formula & space group & case & theory & volume per atom [A^3/atom] \\
\hline
PbAl2HfO6 & I-42m, no. 121 & at 10 GPa & PET-MAD-S 1.6 (machine-learned potential) & 9.9 \\